First-principles data

| formula | case | theory | remark | result |
|---|---|---|---|---|
| amorphous HfO2 film surface with an areal OH density of 6.7/nm² | H2O adsorbed on a full inhibitor layer of isopropanol (bound by iPrOH + OH* → C3H7O* + H2O; 5.0 per nm²), 1.19 nm² cell | transition-state theory on r2SCAN+rVV10 | this method missed its lab check on layers' densities and losses; one patch of a glass that a learned potential made | Arrhenius Ea for molecular desorption at 250 °C 0.71 eV; log10(ν_des / s⁻¹) for desorption of the intact molecule at 250 °C 16.6; log10(k_des/s⁻¹) for molecular desorption at 150 °C 8.1; log10(k_des/s⁻¹) for molecular desorption at 250 °C 9.8; log10(k_des/s⁻¹) for molecular desorption at 350 °C 10.9; log10(k_des/s⁻¹) for molecular desorption at 450 °C 11.6 |
| clean tungsten (110) surface | reaction SiMe2(tBu)(NMe2) → C8H20NSi* + H* (by C-H scission; SiMe2(tBu)(NMe2) = (tert-butyl)(dimethylamino)dimethylsilane), 1.13 nm² cell, gas at 10 Pa | transition-state theory on optB88-vdW//r2SCAN+rVV10 | r2SCAN+rVV10 missed its lab check on sticking probabilities | Arrhenius Ea of the reaction from the adsorbed state at 250 °C 0.34 eV; log10 of the first-order rate constant for reaction of the adsorbed species, in s⁻¹, at 250 °C 9.3; log10(k_rev/s⁻¹) at 250 °C 0.5; decadic logarithm of the reaction probability per incident molecule at 250 °C -1.6 |
| bare TiN(100) surface | reaction Mo(cht)(CO)3 → Mo(cht)(CO)2* + CO* (and then CO leaves to the gas; Mo(cht)(CO)3 = tricarbonyl(cycloheptatriene)molybdenum) at a full inhibitor layer of ethanol (bound by EtOH → C2H5O* + ½ H2; 6.7 per nm²), 1.78 nm² cell, gas at 10 Pa | transition-state theory on optB88-vdW//r2SCAN+rVV10 | not checked against measurements; a higher saddle may lie on the way; from a constrained structure, not a true saddle; its electronic state is in doubt; with estimated vibrations | Arrhenius Ea of the reaction from the adsorbed state at 250 °C 2.29 eV; log10 of the first-order rate constant for reaction of the adsorbed species, in s⁻¹, at 250 °C -11.2 |
| amorphous SiO2 film surface with an areal OH density of 4.1/nm² | reaction Ru(tmm)(CO)3 → Ru(tmm)(CO)2* + CO (Ru(tmm)(CO)3 = tricarbonyl(trimethylenemethane)ruthenium) at a full inhibitor layer of octylphosphonic acid (bound by OctPO3H2 + OH* → PC8H18O3* + H2O; 4.1 per nm²), 1.45 nm² cell | optB88-vdW//r2SCAN+rVV10 | not checked against measurements; from a constrained structure, not a true saddle; one patch of a glass that a learned potential made; the slab has a lower form | transition-state energy relative to the separated reactants 5.76 eV; activation energy Ea referenced to the adsorbed state 6.54 eV; transition-state energy difference between the inhibited and uninhibited surfaces (inhibited − uninhibited, each at its best site) 5.05 eV |
| clean ruthenium (0001) surface | tricarbonyl(trimethylenemethane)ruthenium adsorbed on a full inhibitor layer of (3-aminopropyl)triethoxysilane (bound by APTES → SiC9H22NO3* + ½ H2; 1.3 per nm²), less one molecule per cell,, 1.57 nm² cell | r2SCAN+rVV10 | not checked against measurements | E_ads of the molecule (negative = bound) -1.14 eV |